r2SCAN+rVV10 on rev-vdW-DF2 geometries gives an ordered monolayer of the sulfonic acid C12H26O3S (R-SO3H → RSO3* + ½ H2, R = dodecyl) on bare Cu(111) (3.64 molecules per nm², 1 per cell) (remark: not checked against measurements) a SAM formation energy per molecule vs the unfunctionalized surface and gas-phase precursor (negative if exothermic) of -2.18 eV and a work function Φ of the uncoated substrate of 4.95 eV.
r2SCAN+rVV10 on rev-vdW-DF2 geometries gives an ordered monolayer of the carboxylic acid C7H6O2 (R-COOH → RCOO* + ½ H2, R = phenyl) on bare Mo(110) (3.58 molecules per nm², 1 per cell) (remark: not checked against measurements; a carboxylate has bent over, and binds through its carbon too) a SAM formation energy per molecule vs the unfunctionalized surface and gas-phase precursor (negative if exothermic) of -2.84 eV.
r2SCAN+rVV10 on rev-vdW-DF2 geometries gives an ordered monolayer of the carboxylic acid C7H6O2 (R-COOH → RCOO* + H*, R = phenyl, H* on a surface anion) on bare monoclinic WO3(001) substrate (3.69 molecules per nm², 2 per cell) (remark: not checked against measurements; protons moved, so the layer isn't quite the equation's product) a SAM formation energy per molecule vs the unfunctionalized surface and gas-phase precursor (negative if exothermic) of -1.68 eV.
rev-vdW-DF2 gives an ordered monolayer of the phosphonic acid C4H11O3P (R-PO(OH)2 → RPO3H* + H*, R = butyl, H* on a surface anion) on bare Cu2O(111) (3.23 molecules per nm², 1 per cell) (remark: not checked against measurements; a non-stoichiometric surface may be more stable; includes a rearrangement of the surface) a SAM formation energy per molecule vs the unfunctionalized surface and gas-phase precursor (negative if exothermic) of -2.44 eV and an areal reaction energy ΔE/A (uncoated surface and gas as reference, ΔE < 0 favorable) of -7.9 eV/nm².
optB88-vdW on rev-vdW-DF2 geometries gives an ordered monolayer of the carboxylic acid C13H26O2 (R-COOH → RCOO* + H*, R = dodecyl, H* on a surface anion) on bare monoclinic HfO2(-111) substrate (2.29 molecules per nm², 1 per cell) (remark: not checked against measurements) a SAM formation energy per molecule vs the unfunctionalized surface and gas-phase precursor (negative if exothermic) of -3.87 eV.
rev-vdW-DF2 gives an ordered monolayer of the carboxylic acid C11H5F17O2 (R-COOH → RCOO* + ½ H2, R = 1H,1H,2H,2H-perfluorodecyl) on bare TiN(100) (2.8 molecules per nm², 1 per cell) (remark: not checked against measurements) a SAM formation energy per molecule vs the unfunctionalized surface and gas-phase precursor (negative if exothermic) of -2.83 eV, an areal reaction energy ΔE/A (uncoated surface and gas as reference, ΔE < 0 favorable) of -7.9 eV/nm² and a work function Φ of the uncoated substrate of 3.20 eV.
rev-vdW-DF2 gives an ordered monolayer of the thiol C12H23F3S (R-SH → RS* + H*, R = 12,12,12-trifluorododecyl, H* on a surface anion) on bare α-Al2O3(0001) (2.56 molecules per nm², 1 per cell) (remark: not checked against measurements) a SAM formation energy per molecule vs the unfunctionalized surface and gas-phase precursor (negative if exothermic) of -2.33 eV and an areal reaction energy ΔE/A (uncoated surface and gas as reference, ΔE < 0 favorable) of -6.0 eV/nm².
r2SCAN+rVV10 on rev-vdW-DF2 geometries predicts that an ordered monolayer of the amine C18H39N (R-NH2 → RNH2*, R = octadecyl) on bare anatase TiO2(101) (5.17 molecules per nm², 2 per cell) (remark: not checked against measurements) has a SAM formation energy per molecule vs the unfunctionalized surface and gas-phase precursor (negative if exothermic) of -2.65 eV.
r2SCAN+rVV10 on rev-vdW-DF2 geometries predicts that an ordered monolayer of the aminosilane C16H21NSi (O-H* + R-SiMe2(NMe2) → O-SiMe2R* + HNMe2, R = biphenyl-4-yl) on α-cristobalite SiO2(101) with 4.9 Q³ silanols per nm² (2.45 molecules per nm², 2 per cell) (remark: not checked against measurements) has a SAM formation energy per molecule vs the unfunctionalized surface and gas-phase precursor (negative if exothermic) of -1.40 eV.
r2SCAN+rVV10 on rev-vdW-DF2 geometries predicts that an ordered monolayer of the thiol C4H10S (R-SH → RS* + ½ H2, R = butyl) on bare W(110) surface (3.54 molecules per nm², 1 per cell) (remark: not checked against measurements) has a SAM formation energy per molecule vs the unfunctionalized surface and gas-phase precursor (negative if exothermic) of -2.87 eV and a work function Φ of the uncoated substrate of 5.01 eV.
rev-vdW-DF2 predicts that an ordered monolayer of the alcohol C8H18O (R-OH → RO* + ½ H2, R = octyl) on bare Ru(0001) (3.97 molecules per nm², 1 per cell) (remark: not checked against measurements) has a SAM formation energy per molecule vs the unfunctionalized surface and gas-phase precursor (negative if exothermic) of -1.30 eV, an areal reaction energy ΔE/A (uncoated surface and gas as reference, ΔE < 0 favorable) of -5.2 eV/nm² and a work function Φ of the uncoated substrate of 5.34 eV.
rev-vdW-DF2 gives an ordered monolayer of the phosphonic acid C12H27O3P (R-PO(OH)2 → RPO3H* + ½ H2, R = dodecyl) on bare Ta(110) surface (3.72 molecules per nm², 2 per cell) (remark: not checked against measurements) a SAM formation energy per molecule vs the unfunctionalized surface and gas-phase precursor (negative if exothermic) of -3.78 eV, an areal reaction energy ΔE/A (uncoated surface and gas as reference, ΔE < 0 favorable) of -14.1 eV/nm² and a work function Φ of the uncoated substrate of 4.97 eV.
r2SCAN+rVV10 on rev-vdW-DF2 geometries predicts that an ordered monolayer of the thiol C18H38S (R-SH → RS* + H*, R = octadecyl, H* on a surface anion) on bare wurtzite ZnO(10-10) (4.47 molecules per nm², 3 per cell) (remark: not checked against measurements) has a SAM formation energy per molecule vs the unfunctionalized surface and gas-phase precursor (negative if exothermic) of -3.35 eV.